Simulation summary

[DFT (PBEsol)] FePt₂Zn (No. 123): lattice parameter a = 2.769 Å, lattice parameter c = 7.156 Å, density = 15.48 g cm⁻³, average nearest-neighbor distance ⟨dNN⟩ = 2.644 Å
[DFT (PBEsol)] MnCo₃Al₂Ga₂ (No. 123), P4/mmm order with 17% unlike pairs: lattice parameter a = 2.802 Å, lattice parameter c = 23.75 Å, density = 7.571 g cm⁻³, average nearest-neighbor distance ⟨dNN⟩ = 2.461 Å